{"compound": "single S-for-W substitution in a freestanding 2H-WS2 monolayer strained in plane to εxx = εyy = +4%", "method": "dielectric-dependent range-separated hybrid r2SCAN", "remark": "such values missed their lab check", "acceptor ionization energy (0/−1) [eV]": 1.59, "(0/−1) thermodynamic transition level below the conduction band edge [eV]": 0.32, "ε(0/-1) vs. vacuum [eV]": -4.58}
{"compound": "amorphous gallium-zinc oxide (1:2 Ga:Zn)", "system": "Zn atom (bonded to 4 O; to 5 O without the defect; 2.03 Å from the defect) at an O vacancy (charge 0; the missing O was bonded to 2 Ga and 1 Zn; nearest metals Ga at 1.5 Å, Ga at 1.6 Å, Zn at 2.0 Å, Zn at 2.7 Å and Zn at 3.6 Å)", "method": "LAK on r2SCAN geometries", "remark": "such values missed their lab check; a learned potential made the glass", "⁶⁷Zn NQCC (C_Q) [MHz]": 38.8}
{"compound": "cubic Li2AgAl", "space_group": "F-43m", "method": "RPBE", "remark": "not checked against measurements", "areal ballistic conductance for transport normal to the (001) plane [×10¹⁵ S/m²]": 0.822, "areal ballistic conductance for transport normal to the (110) plane [×10¹⁵ S/m²]": 0.798, "areal ballistic conductance for transport normal to the (111) plane [×10¹⁵ S/m²]": 0.825, "ballistic conductance per area, mean over all planes [×10¹⁵ S/m²]": 0.815}
{"compound": "cubic NiAl", "space_group": "Pm-3m", "system": "1/2[11-1](112) slip", "method": "RPBE on r2SCAN geometries", "remark": "not checked against measurements", "γus (normal relaxation only) [mJ/m²]": 807, "generalized stacking fault energy (GSFE) at the end of the slip path, relaxed only normal to the fault plane [mJ/m²]": 850}
{"compound": "amorphous HfO2 with 6.7 OH per 100 Å² of surface", "system": "(tert-butyl)phosphine adsorbed, slab cell with a surface area of 1.19 nm²", "method": "transition-state theory on ωB97M-V//r2SCAN+rVV10", "remark": "not checked against measurements; one patch of a glass that a learned potential made", "Arrhenius E_des for intact molecular desorption at 250 °C [eV]": 0.95, "log10 of the molecular desorption rate constant in s⁻¹ at 150 °C": 5.6, "log10 of the molecular desorption rate constant in s⁻¹ at 250 °C": 7.8, "log10 of the molecular desorption rate constant in s⁻¹ at 350 °C": 9.2, "log10 of the molecular desorption rate constant in s⁻¹ at 450 °C": 10.3}
{"compound": "the reaction HCOOH* → HCOO* + H* on Mo(110) precovered with 10.7 F per nm²", "system": "1.12 nm² cell", "method": "r2SCAN+rVV10//rev-vdW-DF2", "remark": "the same calculation in rev-vdW-DF2 missed its lab check on clean surfaces' barriers; the layer has a lower arrangement that the search missed; the barrier may be too high, as the path starts above the reactants' lowest state", "ΔETS relative to the clean surface (gas-phase reference for both) [eV]": 0.57}
{"compound": "SiClI2 on CsCl-structured RuSi(110), mixed Ru/Si termination", "method": "RPBE//rev-vdW-DF2", "remark": "the same calculation in rev-vdW-DF2 missed its lab check", "energy of formation from HCl(g), SiH4(g), HI(g) and H2(g) [eV]": -2.89}
{"compound": "monoclinic ScAl7N8", "space_group": "Cm", "system": "iron at the aluminum position, ordered-alloy cell, site 2a, N coordination number 4, mean interatomic distance to these N atoms 1.91 Å", "method": "DD-RSH-CAM", "remark": "this method missed its lab check", "lowest stable charge state q [e]": -1}